First-principles data

amorphous In-Ga-Zn-O (In:Ga:Zn = 3:2:1), O atom (bonded to 2 In and 2 Zn; 3.69 Å from the defect) at interstitial H (charge +1; as a hydroxyl; nearest metals Zn at 2.4 Å, In at 2.5 Å, Zn at 2.5 Å, Ga at 2.6 Å and Zn at 2.7 Å) / LAK on r2SCAN geometries (remark: such values missed their lab check; a learned potential made the glass) / NQCC C_Q for ¹⁷O 2.04 MHz
a-In-Ga-O (cation ratio In:Ga = 1:1), O atom (bonded to 2 In and 2 Ga at 1.94 to 2.21 Å) (the higher in coupling of 2 such), defect-free, quenched sample 8 / HSE06 on r2SCAN geometries (remark: such values missed their lab check; a learned potential made the glass) / NQCC C_Q for ¹⁷O 2.98 MHz